Calculated properties

Within r2SCAN0, a neutral Al-on-Ga antisite (site 1 of 3) in YGa6AlN8 [P-42m] (32-atom cell) is found to have a calculated maximum bandgap in the neighbourhood of the Fermi energy of 4.123 eV and a calculated E_gap (HOMO-LUMO) of 4.123 eV.
MgZn2S3 [Cmc21] was studied in HSE06 hybrid DFT, where its calculated energy gap equals 3.79 eV.